Calculated properties

Formula	Space group	System	Theory	Result
HfTi5AlC3	R3m, rhombohedral	substitutional Zr on the Hf site (Zr_Hf), 1-in-4 replacement	DFT-PBEsol	substitution energy -0.01 eV
Pb6SnSSe6	Cm	neutral Se vacancy (site 2 of 6), 42-atom cell	DFT-PBEsol	theoretical gap between filled and empty levels 0.100 eV